First-principles data

[rev-vdW-DF2] SiH2OCH(CH3)2 adsorbed on Si/Ti-terminated Ti5Si3(0001) (remark: this method missed its lab check; the program warned about an electronic state): formation energy referenced to gas-phase CH4, H2O, SiH4 and H2 = -1.20 eV
[HSE06+D3(BJ)] an O vacancy near the interface of amorphous Al2O3 on monolayer MoS2, 4.4 Å into the amorphous Al2O3 from interface 1, at a site bonded to 3 Al, Fermi level at the VBM of monolayer MoS2, against O2 molecules (remark: one site in one model; includes a wider rearrangement of the stack; not converged with the cell's size; a lower structure may be missing; not checked against measurements): formation energy for a defect charge of +2 = 1.52 eV